At the RPBE//r²SCAN+rVV10 level, the reaction H* → H(g) (desorption of a radical) at a surface N atom on InN(0001̄) surface with hydrogen adatoms (H on three top atoms in four, 1.30 nm² cell) (remark: not checked against measurements) shows a ΔE_des of 4.53 eV. At the RPBE//r²SCAN+rVV10 level, the reaction In(CH3)2* → InCH3* + CH3(g) (desorption of a radical) at a surface As atom on otherwise bare AlAs(110) (1.36 nm² cell) (remark: not checked against measurements) shows a ΔE_des of 1.60 eV. At the HSE06-D3(BJ)//r²SCAN+rVV10 level, the reaction Cl* → Cl(g) (desorption of a radical) at a surface Si atom on 3C-SiC(001)-2×1 with H on all other surface sites (a neighbouring Si bears H, 1.52 nm² cell) (remark: not checked against measurements) shows a ΔE_des of 4.63 eV.